Simulation summary

hexagonal AlAuCa in P-62m by OFR2 -> cell volume per atom 20.9 Å³ per atom
rhombohedral Cd5SSe3Te in R3m by DFT (r2SCAN) (remark: without LO-TO splitting) -> highest-frequency Γ mode without LO–TO splitting 275 cm^-1
tetragonal Mg4Na2Cs2SbAs3 in I4mm, biaxially strained by -2.4% in the (001) plane by DFT (r2SCAN) -> strain-induced change in total energy 6.860 meV per atom, mean biaxial stress (tension positive) -1.550 GPa
monoclinic NaPS2 in C2/c by DFT-PBEsol -> directional harmonic mean hole mass ⟨1/m_h*⟩⁻¹ 1.238 m_0